Formula & Space group & Case & Theory & Remark & Result \\
\hline
orthorhombic Ni2Si (dinickel silicide) & Pnma & Pd-for-Ni substitution, the lowest of the inequivalent sites & r2SCAN meta-GGA & - & q_Bader(Pd) -0.55 e; magnetic moment on the Pd atom 0 μB; relaxation volume ΔV_rel 5.6 Å³; d_min(Pd-Si) 2.40 angstrom; d_min(Pd-Ni) 2.59 angstrom \\
cubic CoSi2 (cobalt disilicide) & Fm-3m & Pd diffusion via vacancies, starting from Pd on Si's site and a vacancy of Si, whose lowest pair has Pd moved to Co's site & r2SCAN meta-GGA & a structure wasn't relaxed in its final electronic state & Q_Bader(Pd), lowest-energy state -0.78 e; magnetic moment of Pd in the lowest-energy state 0 μB; defect relaxation volume in the ground state -5.3 Å³; minimum Pd-Si distance in the ground state 2.41 angstrom; minimum Pd-Co distance in the ground state 2.57 angstrom \\